Computed values

MgCdZn4O6 (space group P3m1) | TPSS | calculated energy gap: 0.49 eV
RbMnCrF6 (space group #74) | r2SCAN | largest local magnetic moment (spin contribution): 4.600 μ_B